## CoRhTa (C2/m, no. 12)
PBEsol results
density of states within about 0.4 eV of the Fermi energy: 0.746 states/eV per atom
max. Γ phonon freq. (computed cell): 262.1 cm-1
mixing energy relative to TaRh<sub>2</sub> and TaCo<sub>2</sub> in the C2/m structure: 20.14 meV atom⁻¹

## AsCdGePSn (P1, no. 1)
AM05 results
density of states within about 0.4 eV of the Fermi energy: 0.130 states/eV per atom